Calculated properties

crystal  symmetry  case  theory  remark  result
anatase TiO2  -  fluorine dopant on an oxygen site (F_O)  DD-RSH-CAM  further charges may be stable  (0/+1) defect level above the top of the valence band 4.65 eV
NaUI4  C2/m  -  hybrid DFT (HSE06)  -  calculated band gap of the monolayer 2.02 eV
filled skutterudite PrOs4P12  -  -  DFT (r2SCAN)  -  V_zz(Os) 19.2 ×10²¹ V/m²; EFG asymmetry parameter η at the Os site 0.00; modulus of the osmium nuclear quadrupole coupling e²Qq/h 400 MHz; highest ν_NQR(Os) 200 MHz
PtAgAu  C2/m  197Au Mössbauer spectrum  DFT (r2SCAN)  -  ΔE_Q(Au) -0.72 mm/s; V_zz(Au) -6.60 ×10²¹ V/m²; EFG asymmetry parameter η at the Au site 0.38
Ba2MgAsP  Cmc21  -  HSE06+SOC  -  intrinsic carrier concentration at 600 K 7.3e+13 cm^-3
CaCoO(AsO4)  P212121  -  r2SCAN+U  -  shortest As–O distance 1.68 angstrom; shortest Co–O distance 1.81 angstrom; shortest Ca–O distance 2.34 angstrom
Ba3LaScS6  R-3c  mobile electrons  r2SCAN+SOC  -  maximum S²σ/τ at 900 K 29 ×10¹⁰ W/(m K² s)
RbVO3  Pbcm  at 300 K  DFT (r2SCAN)  -  median mean free path of heat-carrying phonons 2.8 nm; median τ_ph (heat carriers) 1.2 ps
Ba6AuP2N  P21/c  -  r2SCAN+rVV10  -  V_zz(Au) -42.0 ×10²¹ V/m²; EFG asymmetry parameter η at the Au site 0.19; modulus of the gold nuclear quadrupole coupling e²Qq/h 556 MHz; highest ν_NQR(Au) 280 MHz
MgCo3FeO8  C2/m  -  r2SCAN+U  -  average volume per atom 10.5 Å3/atom
orthorhombic Sr2Si  -  -  r2SCAN+SOC  The undoped crystal's own electrons and holes change the coefficient by 10 μV/K or more up to 10¹⁸ per cm³ at 600 K and up to 10¹⁹ at 900 K, and the second set's often at heavier doping and lower temperature too. Those values, of which some even have their sign reversed, hang on the gap, and on giving electrons and holes the same relaxation time. r2SCAN usually makes a gap too narrow  intrinsic Seebeck coefficient at 300 K -374 μV/K
Ge/SiSn (9.375% Sn) heterojunction, strained to Si (001)  -  -  HSE06+SOC  the electron barrier from the first layer into the second missed its lab check  valence band step from Si0.90625Sn0.09375 to Ge 0.737 eV
Cu2MgSnSe4  I-4  -  GW (G0W0 from HSE06)  -  calculated direct gap E_g^dir 1.28 eV; calculated SOC-corrected band gap 1.25 eV; calculated direct gap E_g,dir with spin-orbit coupling included 1.25 eV
Na4LiOsO6  C2/m  189Os Mössbauer spectrum  DFT (r2SCAN)  -  Mössbauer quadrupole coupling of osmium 7.03 mm/s; V_zz(Os) 9.87 ×10²¹ V/m²; EFG asymmetry parameter η at the Os site 0.57
MnPt3  P63/mmc  -  r2SCAN+SOC  -  MAE/V 1.39 MJ/m³; E_MAE 0.52 meV per magnetic atom; magnetic anisotropy field H_K 4.2 T; hardness parameter κ 1.58; theoretical (BH)_max 139 kJ/m³
tetragonal Zr3GeO8(001) covered by tetragonal NbAs(001)  -  -  r2SCAN+rVV10  this method failed a lab check: work of separation  W_sep 1.49 J m-2
MoPt6Ag  P4/mmm  -  DFT (r2SCAN)  -  V_zz(Mo) 1.29 ×10²¹ V/m²; modulus of the molybdenum nuclear quadrupole coupling e²Qq/h 0.685 MHz; highest ν_NQR(Mo) 0.205 MHz
Y2ScN3  P-3m1  nitrogen-site vacancy (V_N), 2d site at (1/3, 2/3, 0.85)  DD-RSH-CAM  -  (+2/+3) defect level above the top of the valence band 0.25 eV; (+2/+3) defect level below the bottom of the conduction band 0.74 eV
RaFeOsO6  P312  -  r2SCAN+U  -  V_zz(Ra) -0.099 ×10²¹ V/m²; V_zz(Os) -50.8 ×10²¹ V/m²; EFG asymmetry parameter η at the Os site 0.00
CIPS (CuInP2S6)  Cc  -  r2SCAN+SOC  -  intrinsic Seebeck coefficient along the direction of highest electrical conductivity at 900 K -544 μV/K; thermopower S at 900 K (undoped, direction of second-highest electrical conductivity) -534 μV/K; thermoelectric power of the undoped crystal along its least conducting principal axis at 900 K -1027 μV/K
Sr2RhPtAl4  Amm2  -  DFT (r2SCAN)  -  V_zz(Pt) 24.1 ×10²¹ V/m²; EFG asymmetry parameter η at the Pt site 0.42
MgIrSn  Pnma  -  DFT (r2SCAN)  -  modulus of the iridium nuclear quadrupole coupling e²Qq/h 169 MHz; highest ν_NQR(Ir) 88.5 MHz
Na2PdO2  Immm  vanadium dopant on a palladium site, in the growth regime where the defect forms most readily  r2SCAN with HSE06 band edges  -  E_f(q = -1, E_F = E_VBM) 7.35 eV
ilmenite-type MgSnO3  R-3  -  DFT (r2SCAN)  -  polaronic hole mass 8.1 m_e